With GGA-PBEsol, we obtain for the (100) face of TaW2Si6 (C2/m) (thickness t = 4.0 Å) a vacuum work function of 4.71 eV.

With r²SCAN, we obtain for the (100) face of Ti2PtPdSi2 (Pmn21) (thickness t = 3.8 Å) an electron affinity (EA) of 4.47 eV.

With PBE+D3(BJ), we obtain for a neutral vacant S site (next to 3 Zr) in ZrSnS4 (P-3m1) (supercell of 24 atoms) a mean outward NN displacement Δr around the defect of 0.067 Å and a largest atomic shift in the host crystal of 0.070 Å.

Calculations on the (10-10) face of Hf2ZrC3 (P-3m1) (thickness t = 5.7 Å) with GGA-PBE yield a vacuum work function of 4.02 eV.

With optB88-vdW, we obtain for a neutral vacant Al site (next to 8 Al and 4 Cu) in CuAl4 (Immm) (supercell of 35 atoms, under aluminum-rich conditions) (remark: doubtful: it includes the strain energy of another functional's geometry) an energy of formation of 0.05 eV.

With GGA-PBE, we obtain for ordered Sn0.5Si0.5O2 (Pmn21) a static ε_r of 13.9.

With GGA-PBE, we obtain for TaW2MoN4 (P3m1) a lowest zone-center optical phonon frequency (negative if imaginary) of 80.65 cm^-1.

Calculations on a neutral vacant Cd site (site 2 of 6) in Cd6SSe2Te3 (P3m1) (supercell of 36 atoms) with GGA-PBEsol (remark: doubtful) yield a total spin moment m_s of the cell of 0.352 μ_B and a maximum local spin moment of 0.023 μ_B.

Calculations on SnSiGeC3 (Cm) with r²SCAN0 yield a calculated energy gap of 2.68 eV.

Calculations on Na incorporated on the Hf sublattice in ordered Hf0.5Ti0.5N (P4/mmm) (site fraction 1/8) with GGA-PBEsol yield an average DOS within approximately ±0.4 eV of the Fermi level of 0.378 states/eV per atom.

Calculations on the (110) face of TaWMo2 (Fm-3m) (thickness t = 9.1 Å) with PW91 yield an average DOS within approximately ±0.2 eV of the Fermi level of 0.740 states/eV per atom.

Calculations on the (010) face of MgZn2O3 (Imm2) (thickness t = 4.8 Å) with HSE06@PBE yield an E_vac − E_VBM of 7.27 eV.